We ran PBEsol on the (010) surface of FeSb2 (space group Pnnm) (12.9 Å film) (remark: doubtful) and found that its magnetization M is 0.2 μB/atom.
When MnRu2Sb (space group Fm-3m) is calculated with SCAN, the magnetization M is 1.0 μB/atom.